Calculations on In3GaAlAs5 (R3m) with PBEsol yield an arithmetic mean of the Voigt and Reuss shear moduli of 30.33 GPa, an isotropic Young's modulus in the Voigt–Reuss–Hill (VRH) scheme of 77.92 GPa, a single-crystal elastic constant C11 of 104.9 GPa, a single-crystal elastic constant C12 of 39.82 GPa, a single-crystal elastic constant C13 of 33.83 GPa and a single-crystal elastic constant C33 of 117.8 GPa.
With HSE06, we obtain for Ag3PSe4 (P-43m) an arithmetic mean of the Voigt and Reuss shear moduli of 11.24 GPa, an isotropic Young's modulus in the Voigt–Reuss–Hill (VRH) scheme of 31.12 GPa, a single-crystal elastic constant C11 of 56.28 GPa, a single-crystal elastic constant C12 of 39.00 GPa, a single-crystal elastic constant C44 of 13.41 GPa and a VRH Poisson's ratio of 0.384.
With PBEsol, we obtain for LaCaCsI6 (P312) an arithmetic mean of the Voigt and Reuss shear moduli of 2.42 GPa, an isotropic Young's modulus in the Voigt–Reuss–Hill (VRH) scheme of 6.46 GPa, a single-crystal elastic constant C11 of 16.36 GPa, a single-crystal elastic constant C12 of 9.74 GPa and a single-crystal elastic constant C13 of 6.07 GPa.
With SevenNet-l3i5 (machine-learned potential), we obtain for MgTaNi2 (P4/mmm) an arithmetic mean of the Voigt and Reuss shear moduli of 34.59 GPa, an isotropic Young's modulus in the Voigt–Reuss–Hill (VRH) scheme of 93.20 GPa, a single-crystal elastic constant C11 of 133.1 GPa, a single-crystal elastic constant C12 of 108.4 GPa, a single-crystal elastic constant C13 of 66.86 GPa and a single-crystal elastic constant C33 of 166.0 GPa.